DFT results

When the reaction Mo(C6H6)2* + O* → Mo(C6H6)* + cyclo[CH(O)CHCHCHCHCH]* on Mo(321) is calculated with harmonic transition-state theory on RPBE//rev-vdW-DF2 (remark: a much lower path may exist; only an estimate, as no saddle converged), the log10 of the forward rate constant in s⁻¹ at 200 °C, per site at unit coverages is -11.1, the log10 of the forward rate constant in s⁻¹ at 300 °C, per site at unit coverages is -6.9, the log10 of the forward rate constant in s⁻¹ at 400 °C, per site at unit coverages is -3.9 and the log10 of the reverse reaction rate per site in s⁻¹ at unit coverages and 300 °C is -2.8. We ran harmonic transition-state theory on rev-vdW-DF2 on loss of one I atom from adsorbed SiH$_2$I to the surface, forming SiH$_2$* and I*, on Si-terminated WSi$_2$(112) in the tetragonal phase (remark: this method missed its lab check on barriers; no saddle, as the path falls straight to the products) and found that its log10 of the forward rate constant in s⁻¹ at 200 °C is 10.8, its log10 of the forward rate constant in s⁻¹ at 300 °C is 11.0, its log10 of the forward rate constant in s⁻¹ at 400 °C is 11.1 and its log10 of the reverse reaction rate per site in s⁻¹ at unit coverages and 300 °C is 6.3. When the surface step SiHI$_3$(ads) → SiI$_3$(ads) + H(ads) on CsCl-structured RuSi(110) with mixed Ru/Si termination is calculated with harmonic transition-state theory on RPBE//rev-vdW-DF2 (remark: the path may rise further; it probably has a faster way to split; only an estimate, as no saddle converged; the reactant is unbound in this method, so this means little), the log10 of the forward rate constant in s⁻¹ at 200 °C is 11.3, the log10 of the forward rate constant in s⁻¹ at 300 °C is 11.6 and the log10 of the forward rate constant in s⁻¹ at 400 °C is 11.8. When CHCC* → CCC* + H* on the Al-terminated Al$_3$Ta(110) surface is calculated with harmonic transition-state theory on r2SCAN+rVV10//rev-vdW-DF2 (remark: the same calculation in rev-vdW-DF2 missed its lab check on barriers), the log10 of the forward rate constant in s⁻¹ at 200 °C is -4.7, the log10 of the forward rate constant in s⁻¹ at 300 °C is -1.5, the log10 of the forward rate constant in s⁻¹ at 400 °C is 0.7 and the log10 of the reverse reaction rate per site in s⁻¹ at unit coverages and 300 °C is 1.2. We ran harmonic transition-state theory on RPBE//rev-vdW-DF2 on Ta(CH$_3$O)$_3$(NH)* → Ta(CH$_3$OH)(CH$_3$O)$_2$N* on the N-terminated ε-TaN(10$\bar{1}$1) surface and found that its log10 of the forward rate constant in s⁻¹ at 200 °C is 2.5, its log10 of the forward rate constant in s⁻¹ at 300 °C is 4.5, its log10 of the forward rate constant in s⁻¹ at 400 °C is 5.9 and its log10 of the reverse rate coefficient in s⁻¹ at 300 °C is 8.9. We ran harmonic transition-state theory on r2SCAN+rVV10//rev-vdW-DF2 on the dissociation of adsorbed CH$_3$C(N)NH$_2$ into adsorbed CH$_3$C(N)NH and H on Co(0001) (remark: the same calculation in rev-vdW-DF2 missed its lab check on barriers) and found that its log10 of the forward rate constant in s⁻¹ at 200 °C is 2.8, its log10 of the forward rate constant in s⁻¹ at 300 °C is 4.4, its log10 of the forward rate constant in s⁻¹ at 400 °C is 5.6 and its log10 of the reverse reaction rate per site in s⁻¹ at unit coverages and 300 °C is 1.6. We ran harmonic transition-state theory on r2SCAN+rVV10//rev-vdW-DF2 on the reaction CHCHC* → CCHC* + H* on Rh(111) precovered with 4.0 C per nm² (1.01 nm² cell) (remark: the same calculation in rev-vdW-DF2 missed its lab check on clean surfaces' barriers; the layer rearranges into a higher form than its reference, and a lower one may exist; the slab's lower magnetic state isn't used) and found that its log10 of the forward rate constant in s⁻¹ at 200 °C is 6.0, its log10 of the forward rate constant in s⁻¹ at 300 °C is 7.2, its log10 of the forward rate constant in s⁻¹ at 400 °C is 8.1 and its log10 of the reverse reaction rate per site in s⁻¹ at unit coverages and 300 °C is 8.7. We ran harmonic transition-state theory on RPBE//rev-vdW-DF2 on the reaction CH3N* → CH2N* + H* on Al-terminated Al3Ti(110) and found that its log10 of the forward rate constant in s⁻¹ at 200 °C is 0.8, its log10 of the forward rate constant in s⁻¹ at 300 °C is 2.9, its log10 of the forward rate constant in s⁻¹ at 400 °C is 4.4 and its log10 of the reverse reaction rate per site in s⁻¹ at unit coverages and 300 °C is 8.4. When C$_2$H$_4$* → CH$_2$CH* + H* on the Si-terminated NbSi$_2$(10$\bar{1}$2) surface is calculated with harmonic transition-state theory on optB88-vdW//rev-vdW-DF2 (remark: the same calculation in rev-vdW-DF2 missed its lab check on barriers), the log10 of the forward rate constant in s⁻¹ at 200 °C is 5.1, the log10 of the forward rate constant in s⁻¹ at 300 °C is 6.6, the log10 of the forward rate constant in s⁻¹ at 400 °C is 7.6, the log10 of the reverse reaction rate per site in s⁻¹ at unit coverages and 300 °C is 4.5 and the log10 of the fraction of gas-phase collisions with the surface that lead to reaction at 300 °C is -1.4. When Si$_3$H$_8$* dissociation into SiH$_3$SiH$_2$SiH$_2$* and H* on Si-terminated C54 TiSi$_2$(111) with 8.8 Si adatoms per nm² (in-plane cell area 1.36 nm²) is calculated with harmonic transition-state theory on r2SCAN+rVV10//rev-vdW-DF2 (remark: the same calculation in rev-vdW-DF2 missed its lab check on clean surfaces' barriers), the log10 of the forward rate constant in s⁻¹ at 200 °C is 3.9, the log10 of the forward rate constant in s⁻¹ at 300 °C is 5.3, the log10 of the forward rate constant in s⁻¹ at 400 °C is 6.3, the log10 of the reverse reaction rate per site in s⁻¹ at unit coverages and 300 °C is -0.9 and the log10 of the fraction of gas-phase collisions with the surface that lead to reaction at 300 °C is -7.5. We ran harmonic transition-state theory on r2SCAN+rVV10//rev-vdW-DF2 on the reaction SiCl* + H* → HCl* + Si* on Si-terminated TaSi2(10-12) (remark: the same calculation in rev-vdW-DF2 missed its lab check on barriers) and found that its log10 of the forward rate constant in s⁻¹ at 200 °C, per site at unit coverages is -7.9, its log10 of the forward rate constant in s⁻¹ at 300 °C, per site at unit coverages is -4.2, its log10 of the forward rate constant in s⁻¹ at 400 °C, per site at unit coverages is -1.6 and its log10 of the reverse reaction rate per site in s⁻¹ at unit coverages and 300 °C is 8.1. When the hydrogen transfer step MeC(NiPr)2* + CH$_3$CH$_2$OH* → MeC(NiPr)(NHiPr)* + CH$_3$CH$_2$O* on Cu(111) (HiPr-amd: N,N'-diisopropylacetamidine, iPr-amd: N,N'-diisopropylacetamidinate) is calculated with harmonic transition-state theory on rev-vdW-DF2 (remark: this method missed its lab check on barriers), the log10 of the forward rate constant in s⁻¹ at 200 °C, per site at unit coverages is 11.3, the log10 of the forward rate constant in s⁻¹ at 300 °C, per site at unit coverages is 11.2, the log10 of the forward rate constant in s⁻¹ at 400 °C, per site at unit coverages is 11.1 and the log10 of the reverse reaction rate per site in s⁻¹ at unit coverages and 300 °C is 9.5. We ran harmonic transition-state theory on optB88-vdW//rev-vdW-DF2 on the reaction SiClI2* → SiClI* + I* on Ni/Si-terminated NiSi(111) (remark: the same calculation in rev-vdW-DF2 missed its lab check on barriers) and found that its log10 of the forward rate constant in s⁻¹ at 200 °C is 12.1, its log10 of the forward rate constant in s⁻¹ at 300 °C is 12.2 and its log10 of the forward rate constant in s⁻¹ at 400 °C is 12.3. We ran harmonic transition-state theory on rev-vdW-DF2 on the reaction Mo(CH3C(CH2)(CH3)N)* → Mo* + CH3C(CH2)(CH3)N* on Mo/N-terminated β-Mo2N(001) (remark: this method missed its lab check on barriers; the barrier may be too low, as DFT didn't follow the whole path) and found that its log10 of the forward rate constant in s⁻¹ at 200 °C is 2.3, its log10 of the forward rate constant in s⁻¹ at 300 °C is 4.2, its log10 of the forward rate constant in s⁻¹ at 400 °C is 5.5 and its log10 of the reverse reaction rate per site in s⁻¹ at unit coverages and 300 °C is 5.8. When the Co(CO)* → Co* + CO* step on aluminum/cobalt-terminated CoAl(110) is calculated with harmonic transition-state theory on optB88-vdW//rev-vdW-DF2 (remark: the same calculation in rev-vdW-DF2 missed its lab check on barriers; the program warned about an electronic state), the log10 of the forward rate constant in s⁻¹ at 200 °C is 11.8, the log10 of the forward rate constant in s⁻¹ at 300 °C is 11.9, the log10 of the forward rate constant in s⁻¹ at 400 °C is 12.0 and the log10 of the reverse reaction rate per site in s⁻¹ at unit coverages and 300 °C is 7.5. We ran harmonic transition-state theory on optB88-vdW//rev-vdW-DF2 on the reaction RuO(cod)* → Ru(cod)* + O* on Ru(0001) (cod: 1,5-cyclooctadiene) (remark: the same calculation in rev-vdW-DF2 missed its lab check on barriers) and found that its log10 of the forward rate constant in s⁻¹ at 200 °C is 10.0, its log10 of the forward rate constant in s⁻¹ at 300 °C is 10.5, its log10 of the forward rate constant in s⁻¹ at 400 °C is 10.9 and its log10 of the reverse reaction rate per site in s⁻¹ at unit coverages and 300 °C is 9.4. We ran harmonic transition-state theory on rev-vdW-DF2 on the dissociation of adsorbed CH$_2$F$_2$ into adsorbed CHF$_2$ and H on Ir(211) (remark: this method missed its lab check on barriers) and found that its log10 of the forward rate constant in s⁻¹ at 200 °C is 9.2, its log10 of the forward rate constant in s⁻¹ at 300 °C is 9.6, its log10 of the forward rate constant in s⁻¹ at 400 °C is 9.9, its log10 of the reverse reaction rate per site in s⁻¹ at unit coverages and 300 °C is 2.0 and its log10 of the fraction of gas-phase collisions with the surface that lead to reaction at 300 °C is -3.2. When the reaction HMe-amd* → Me-amd* + H* on Al/Ir-terminated IrAl(110) (HMe-amd: N,N'-dimethylacetamidine, Me-amd: N,N'-dimethylacetamidinate) is calculated with harmonic transition-state theory on optB88-vdW//rev-vdW-DF2 (remark: the same calculation in rev-vdW-DF2 missed its lab check on barriers), the log10 of the forward rate constant in s⁻¹ at 200 °C is 10.8, the log10 of the forward rate constant in s⁻¹ at 300 °C is 11.4, the log10 of the forward rate constant in s⁻¹ at 400 °C is 11.9, the log10 of the reverse reaction rate per site in s⁻¹ at unit coverages and 300 °C is 5.2 and the log10 of the fraction of gas-phase collisions with the surface that lead to reaction at 300 °C is 0.0. When the reaction SiFI3* → SiFI2* + I* on Si-terminated Mo3Si(110) is calculated with harmonic transition-state theory on RPBE//rev-vdW-DF2 (remark: the barrier may be too low, as DFT didn't follow the whole path), the log10 of the forward rate constant in s⁻¹ at 200 °C is 10.9, the log10 of the forward rate constant in s⁻¹ at 300 °C is 11.2, the log10 of the forward rate constant in s⁻¹ at 400 °C is 11.4, the log10 of the reverse reaction rate per site in s⁻¹ at unit coverages and 300 °C is 4.9 and the log10 of the fraction of gas-phase collisions with the surface that lead to reaction at 300 °C is -0.2. We ran harmonic transition-state theory on rev-vdW-DF2 on the reaction SiC* → C* + Si* on Co/Si-terminated CoSi(100) (remark: this method missed its lab check on barriers) and found that its log10 of the forward rate constant in s⁻¹ at 200 °C is 2.6, its log10 of the forward rate constant in s⁻¹ at 300 °C is 4.4 and its log10 of the forward rate constant in s⁻¹ at 400 °C is 5.6. When CH$_2$OH* → CHOH* + H* on Si/Ti-terminated Ti$_5$Si$_3$(0001) is calculated with harmonic transition-state theory on rev-vdW-DF2 (remark: this method missed its lab check on barriers; the program warned about an electronic state; the barrier may be too low, as DFT didn't follow the whole path), the log10 of the forward rate constant in s⁻¹ at 200 °C is 4.1, the log10 of the forward rate constant in s⁻¹ at 300 °C is 5.7, the log10 of the forward rate constant in s⁻¹ at 400 °C is 6.9 and the log10 of the reverse reaction rate per site in s⁻¹ at unit coverages and 300 °C is -1.3. When the reaction CH2OH* → CHOH* + H* on Si-terminated CoSi2(111) is calculated with harmonic transition-state theory on r2SCAN+rVV10//rev-vdW-DF2 (remark: the same calculation in rev-vdW-DF2 missed its lab check on barriers), the log10 of the forward rate constant in s⁻¹ at 200 °C is 10.2, the log10 of the forward rate constant in s⁻¹ at 300 °C is 10.6, the log10 of the forward rate constant in s⁻¹ at 400 °C is 10.9 and the log10 of the reverse reaction rate per site in s⁻¹ at unit coverages and 300 °C is 9.4. We ran harmonic transition-state theory on RPBE//rev-vdW-DF2 on CH$_3$CH$_2$CH(ads) → CH$_3$CH$_2$C(ads) + H(ads) on Al-terminated γ-TiAl(110) and found that its log10 of the forward rate constant in s⁻¹ at 200 °C is 9.3, its log10 of the forward rate constant in s⁻¹ at 300 °C is 10.0, its log10 of the forward rate constant in s⁻¹ at 400 °C is 10.5 and its log10 of the reverse reaction rate per site in s⁻¹ at unit coverages and 300 °C is 6.3. When the surface reaction cyclo[CH(SiH$_2$)CHCHCHCH]* → (C5H5)* + SiH$_2$* over the Si-terminated (111) plane of NiSi$_2$ is calculated with harmonic transition-state theory on rev-vdW-DF2 (remark: this method missed its lab check on barriers), the log10 of the forward rate constant in s⁻¹ at 200 °C is 1.7, the log10 of the forward rate constant in s⁻¹ at 300 °C is 4.0, the log10 of the forward rate constant in s⁻¹ at 400 °C is 5.6 and the log10 of the reverse reaction rate per site in s⁻¹ at unit coverages and 300 °C is 5.3. When the dissociation of adsorbed CH$_3$NH into adsorbed CH$_2$NH and H on W(110) is calculated with harmonic transition-state theory on r2SCAN+rVV10//rev-vdW-DF2 (remark: the same calculation in rev-vdW-DF2 missed its lab check on barriers), the log10 of the forward rate constant in s⁻¹ at 200 °C is 7.5, the log10 of the forward rate constant in s⁻¹ at 300 °C is 8.4, the log10 of the forward rate constant in s⁻¹ at 400 °C is 9.0 and the log10 of the reverse reaction rate per site in s⁻¹ at unit coverages and 300 °C is -0.6. When the reaction ScCpCl* → Sc(Cp)* + Cl* on Sc/Si-terminated ScSi(010) (axes c < a < b) is calculated with harmonic transition-state theory on r2SCAN+rVV10//rev-vdW-DF2 (remark: the same calculation in rev-vdW-DF2 missed its lab check on barriers; the program warned about an electronic state), the log10 of the forward rate constant in s⁻¹ at 200 °C is 3.8, the log10 of the forward rate constant in s⁻¹ at 300 °C is 5.4, the log10 of the forward rate constant in s⁻¹ at 400 °C is 6.6 and the log10 of the reverse reaction rate per site in s⁻¹ at unit coverages and 300 °C is 12.0. We ran harmonic transition-state theory on r2SCAN+rVV10//rev-vdW-DF2 on the reaction SiH2CH3* → CH3* + SiH2* on Si-terminated IrSi(011) (axes b < a < c) (remark: the same calculation in rev-vdW-DF2 missed its lab check on barriers) and found that its log10 of the forward rate constant in s⁻¹ at 200 °C is 4.1, its log10 of the forward rate constant in s⁻¹ at 300 °C is 5.6, its log10 of the forward rate constant in s⁻¹ at 400 °C is 6.6 and its log10 of the reverse reaction rate per site in s⁻¹ at unit coverages and 300 °C is 2.5. We ran harmonic transition-state theory on optB88-vdW//rev-vdW-DF2 on *ScHBr$_2$ + *H → *ScBr$_2$ + *H$_2$ on the mixed Al/Sc-terminated Al$_3$Sc(111) surface (remark: the same calculation in rev-vdW-DF2 missed its lab check on barriers; the saddle is only one stage's, and another may be higher; DFT didn't follow the whole path) and found that its log10 of the forward rate constant in s⁻¹ at 200 °C, per site at unit coverages is 3.9, its log10 of the forward rate constant in s⁻¹ at 300 °C, per site at unit coverages is 5.5, its log10 of the forward rate constant in s⁻¹ at 400 °C, per site at unit coverages is 6.7 and its log10 of the reverse reaction rate per site in s⁻¹ at unit coverages and 300 °C is 9.7. We ran harmonic transition-state theory on optB88-vdW//rev-vdW-DF2 on the reaction cyclo[CH(SiI2)CHCHCHCH]* → cyclo[CH(SiI)CHCHCHCH]* + I* on Si-terminated MnP-type RhSi(011) (axes b < a < c) (remark: the same calculation in rev-vdW-DF2 missed its lab check on barriers) and found that its log10 of the forward rate constant in s⁻¹ at 200 °C is 10.5, its log10 of the forward rate constant in s⁻¹ at 300 °C is 10.8, its log10 of the forward rate constant in s⁻¹ at 400 °C is 11.1 and its log10 of the reverse reaction rate per site in s⁻¹ at unit coverages and 300 °C is 11.4.